Computed values

Q: What does RPBE give for Nb3VSe6 (P6322)?
A: The N(E) within ~0.4 eV of EF is 0.195 states/eV per atom, the spin polarization near the Fermi level is 62.33 % and the largest on-site spin moment is 1.732 Bohr magnetons.

Q: What does HSE06 give for a 2D slab of VOBrI?
A: The net magnetization is 0.25 μ_B/atom.

Q: What does PBEsol give for MnZnO3 (R32, no. 155) ((0001) plane strained biaxially by +3%)?
A: The unit cell dimension a is 5.149 Å, the c-axis length is 12.87 Å, the crystal density is 5.674 g/cm3, the mean nearest-neighbor separation is 1.928 Å, the minimum first-shell coordination distance d_min of Zn is 2.005 Å and the d_max from Zn to its first coordination shell is 2.272 Å.

Task: estimate the r2SCAN result for Li3Mn5Ag4O12 (C2/m, no. 12).
Answer: computed gap between occupied and unoccupied bands at the sampled k-points (may overestimate the band gap, reported as 0 below 0.1 eV) 0.58 eV

Q: What does PBEsol give for InAlGe (P6_3/mmc, no. 194)?
A: The crystal density is 5.438 g/cm3, the mean nearest-neighbor separation is 2.755 Å, the unit cell dimension a is 4.382 Å, the c-axis length is 7.874 Å and the avg. NN distance at the Al site (3 neighbors) is 2.530 Å.

Task: estimate the PBEsol result for SnSi2Ge3 (P3m1, no. 156) (at p = 3 GPa).
Answer: volumetric strain -3.986 %

Task: estimate the PET-MAD-S 1.6+D3(BJ) (machine-learned potential) result for In5GaP2Sb4 (Cm, no. 8) ((001) plane strained biaxially by +1%).
Answer: atomic volume 30.6 Å3/atom

Q: What does PET-OMat-S (machine-learned potential) give for fluorite-type NiSi2 (remark: without LO-TO splitting)?
A: The highest-frequency Γ mode without LO–TO splitting is 300 cm⁻¹.